Sc on the Zn site at the 180° domain boundary on the (21-30) plane in wurtzite ZnO, kinked IDB*, kink spacing 2½ cells, migrating by kink motion, charge state +1, one defect per 89 Å² of wall
functional: LDA on r²SCAN+rVV10 geometries
remark: not checked against measurements; uncorrected for its images' field, which can attract the wall
binding energy of the defect to the domain wall, positive for attraction: 0.058 eV
defect energy offset between the two domains, magnitude: 0.000 eV

N_S-doped HfS2 (P-3m1) at 1.04% site fraction, 3.1×10²⁰ N/cm³, bulk layered host at its undoped r2SCAN+rVV10 lattice constants, regularly spaced neutral dopants, without spin-orbit effects
functional: LAK on r²SCAN+rVV10 geometries
remark: not checked against measurements
ε_v − ε_F: 0.062 eV
height of the conduction-band minimum (CBM) above the Fermi energy: 1.699 eV

amorphous In-Ga-Zn oxide (In:Ga:Zn = 1:2:1), O atom (neighbours Ga at 1.86 Å (which has 4 O), Ga at 1.93 Å (4 O), Ga at 2.14 Å (5 O), Zn at 2.24 Å (6 O)), defect-free, quenched sample 7, 1 eV broadening, energy scale calibrated to ZnO's measured peak
functional: LAK with a full core hole on r²SCAN geometries
remark: not checked against measurements; a learned potential made the glass
cross section at the 1st of 2 maxima in the O K-edge NEXAFS spectrum: 1.37 Mb
O K-edge XANES peak height (absolute cross section, 2nd of 2 peaks): 0.88 Mb

wurtzite-type ZnS with cadmium substituted on 25% of the cation sites, zero external stress, single Zn36Cd12S48 SQS cell, lowest-lying free (unconstrained) switching path found, 48-f.u. cell
functional: HSE06 on r²SCAN+rVV10 geometries
remark: not checked against measurements
energy barrier for polarization reversal: 68.3 meV per formula unit

clean Ru(0001), band of the umbrella of CH3 bonded to O (one mode per cell) at the reacting site before the step OMe* → H2C=O* + H* (earlier: OMe is adsorbed alone), 1.0 nm² supercell
functional: GGA-PBEsol
remark: such values missed their lab check in r2SCAN+rVV10
ω_harm: 1376 cm⁻¹

α-cristobalite SiO2(101) with 4.9 single silanols per nm², band of the bend of OH bonded to Hf and Si (the lower in wavenumber of 2 such; one mode per cell) at the reacting site before the step Hf-O-H* + AlMe3 → Hf-O-AlMe2* + CH4 (earlier: HfCl4 binds at O-H and loses Cl as HCl, then H2O replaces the grafted group's Cl with OH, releasing HCl (three times)), 1.6 nm² cell
functional: rev-vdW-DF2
remark: such values missed their lab check in r2SCAN+rVV10; less sure, as it couples to atoms that were held
ω_harm: 498 cm⁻¹

rhombohedral AlF3, Er substituting for Al (ErAl)
functional: r²SCAN with HSE06 band edges + a polaron self-interaction correction
remark: such peaks were too low in GaN
emission peak energy for radiative electron capture in charge state +1: 6.08 eV

amorphous multicomponent oxide with In, Ga and Zn cations in a mole ratio of 5:1:6, In atom (bonded to 6 O; 3.92 Å from the defect) at an O vacancy holding two H (charge 0; as two H on metals; the missing O was bonded to 4 Zn; nearest metals Zn at 1.9 Å, Zn at 1.9 Å, Zn at 1.9 Å, Zn at 2.2 Å and Ga at 3.5 Å)
functional: r²SCAN
remark: not checked against measurements; a learned potential made the glass; with the core hole its sign may differ
initial-state ΔBE(In 1s) vs. the In mean in the defect-free film: 0.21 eV
defect-induced initial-state shift in the In 1s binding energy of the same atom: -0.23 eV

amorphous indium-zinc oxide (2:1 In:Zn), Zn atom (bonded to 4 O; 2.02 Å from the defect) at an O vacancy (charge +2; the missing O was bonded to 1 In and 3 Zn; nearest metals Zn at 1.8 Å, Zn at 2.0 Å, In at 2.7 Å, Zn at 2.7 Å and In at 3.3 Å)
functional: HSE06 on r²SCAN geometries
remark: such values missed their lab check; a learned potential made the glass
⁶⁷Zn quadrupolar coupling constant C_Q: 27.1 MHz

one Hf atom on free-standing monolayer 1H-MoTe2 with two Te vacancies, one in each face and as close as they can be
functional: HSE06+rVV10 on r²SCAN+rVV10 geometries
remark: not checked against measurements; the saddle is unconfirmed; a trap on the path costs more to leave; leaving the opening costs more
ΔE‡ for passage through the sheet, relative to the landing site: 0.77 eV

zinc-blende GaAs [F-43m], Se on As's site next to a vacancy of Ga, charge 0, spin 1, about Cs symmetry, nucleus: As with 4 Ga at 2.45 to 2.47 Å, 4.06 Å from the atom with the most spin, mean of 2 alike
functional: PBEsol on HSE06 geometries
remark: the ground state is unsure
C_Q(⁷⁵As): 7.14 MHz
N↑ − N↓ in the atom's Voronoi cell: 0.042 electrons

InGaZnO4 (R3m) containing 1.4×10²¹ cm⁻³ of Re_Zn defects (11.1% of Zn sites), crystal whose Ga and Zn sit in distinct layers, charge-neutral dopants in a periodic supercell, lattice of the undoped host from r2SCAN, local symmetry 1, spin-orbit omitted
functional: TASK on r²SCAN geometries
remark: not checked against measurements; another form is close in energy, and other methods may prefer it
calculated band center of the third-lowest majority-spin impurity band in the gap above the VBM: 1.86 eV
calculated bottom of the third-lowest majority-spin impurity band in the gap (above the valence band edge): 1.80 eV
calculated top of the third-lowest majority-spin impurity band in the gap (above the valence band edge): 1.88 eV
filling fraction of the third-lowest majority-spin impurity band inside the gap: 100 %
share on Re of the third-lowest majority-spin impurity band in the gap: 55 %
share on Re's neighbors of the third-lowest majority-spin impurity band in the gap: 28 %

BN [F-43m], vacancy of B, net spin 2 μB at charge +1 and 3 μB at charge 0, in a metastable form at charge +1
functional: DD-r²SCAN
remark: may be a broken-symmetry spin state; such values missed their lab check
photon energy of vertical emission on electron capture at charge +1, if radiative: 5.62 eV
vertical optical ionization energy, electron to the conduction band, initial charge state 0: 6.35 eV
vertical emission energy for radiative capture of a hole by the defect in charge state 0: 0.33 eV
Franck-Condon photoionization energy for hole release from charge +1: 1.06 eV

zircon-type ZrSiO4, Cd substituting for Si (CdSi)
functional: HSE
d_NN(Cd–O) at q = +2: 2.02 angstrom
Δr(Cd) from the lattice site, q = +2: 1.70 angstrom
d_NN(Cd–O) at q = +1: 1.98 angstrom
Δr(Cd) from the lattice site, q = +1: 1.39 angstrom
d_NN(Cd–O) at q = -2: 2.00 angstrom
Δr(Cd) from the lattice site, q = -2: 0.02 angstrom

gallium nitride GaN, Fe–In defect pair (FeGa–InGa), charge +1, spin 2, about Cs symmetry, nucleus: Ga with 4 N at 1.93 to 1.99 Å, 3.24 Å from the atom with the most spin, mean of 2 alike
functional: DD-PBE0 on HSE06 geometries
⁶⁹Ga quadrupole coupling constant: 11.8 MHz
N↑ − N↓ in the atom's Voronoi cell: 0.009 electrons

m-HfO2, In–Lu defect pair (InHf–LuHf), spin-polarized, total moment 0 μB at charge state 0 and 1 μB at charge state -1
functional: r²SCAN
remark: one charge is never the lowest (negative U); one vibration describes it poorly; such barriers missed their lab check, and real ones can be far lower
ΔE_b for electron capture, q = 0 (classical, from potential energy curves along the configuration coordinate): 0.00 eV